First-principles data

At the r2SCAN+rVV10 level, Ge on Te's site in rhombohedral Bi2Te3 (space group R-3m) (on the 6c site with 3 Bi + 2 Te neighbours at a mean 3.36 Å) shows a distance from the Ge atom to its nearest neighbour, Te (charge +4) of 2.70 Å and a displacement of the Ge atom from the lattice site (charge +4) of 2.10 Å.